When rhombohedral CaHOF [#160] ((0001) plane strained biaxially by +1.6%) is calculated with r2SCAN+D4, the energy relative to the unstrained cell is 2.782 meV/atom and the mean in-plane stress, positive in tension is 2.022 GPa.

We ran r²SCAN on orthorhombic In$_2$Ga$_2$AsSb$_3$ [#25] ((100) plane strained biaxially by -2%) and found that its energy relative to the unstrained cell is 7.317 meV/atom and its mean in-plane stress, positive in tension is -1.946 GPa.

When monoclinic Mo$_3$S$_3$Se$_2$Te [#8] ((001) plane strained biaxially by +1.5%) is calculated with rVV10, the energy relative to the unstrained cell is 5.703 meV/atom and the mean in-plane stress, positive in tension is 2.871 GPa.

When orthorhombic Ca$_4$SSe$_3$ [#65] ((001) plane strained biaxially by -1.2%) is calculated with PET-OMAD-S (machine-learned potential), the energy relative to the unstrained cell is 2.459 meV/atom and the mean in-plane stress, positive in tension is -1.350 GPa.

We ran vdW-DF3-opt1 on rhombohedral carbon [#166] (+3.6% [1$\bar{1}$00]/[0001] shear strain) (remark: doubtful) and found that its energy relative to the unstrained cell is -5.037 meV/atom and its shear stress is 0.133 GPa.

When tetragonal EuAgSeF [#129] (under uniaxial strain of +3% in the [110] direction, other dimensions fixed) is calculated with PET-OMat-S (machine-learned potential), the energy relative to the unstrained cell is 4.871 meV/atom and the uniaxial stress, positive in tension is 2.428 GPa.

When triclinic SnGe$_7$Si$_4$ [#1] ((001) plane strained biaxially by -0.8%) is calculated with GGA-PBEsol, the energy relative to the unstrained cell is 1.605 meV/atom and the mean in-plane stress, positive in tension is -1.438 GPa.

When tetragonal MgZnSe$_2$ [#115] ((001) plane strained biaxially by +0.75%) is calculated with GGA-PBEsol, the energy relative to the unstrained cell is 0.358 meV/atom and the mean in-plane stress, positive in tension is 0.431 GPa.